Computed values

polar orthorhombic (Pca21) HfO2 with In on 6.25% of the cation sites and compensating vacancies on 1.56% of the O sites, clamped to the polar phase's (001) plane at 0% biaxial strain, in its own lowest orientation, one quasi-random Hf30In2O63 cell
functional: PBEsol
remark: not checked against measurements
calculated E_gap (counting any defect levels): 3.50 eV

a-InGaZnO (In:Ga:Zn = 3:1:2), O atom (bonded to 1 In, 1 Ga and 2 Zn; 3.33 Å from the defect) at interstitial H (charge +1; as a hydroxyl; nearest metals In at 2.4 Å, In at 2.4 Å, Ga at 2.4 Å, Zn at 2.6 Å and Zn at 3.2 Å)
functional: r²SCAN
remark: not checked against measurements; a learned potential made the glass; without the cell's charged background, about 0.2 eV higher per unit of positive charge; with the core hole its sign may differ
initial-state oxygen 1s core-electron binding energy minus its mean value in the film without defects: 0.84 eV
initial-state contribution to the O 1s binding energy shift, referenced to the same atom with no defect present: 0.09 eV